Calculated properties

Within DFT-PBEsol, HgMg2SeSTe in Cm, #8 is found to have an energy of mixing ΔE_mix (reference states: HgMg2Se2Te and HgMg2S2Te, both in space group P3m1) of -1.615 meV per atom.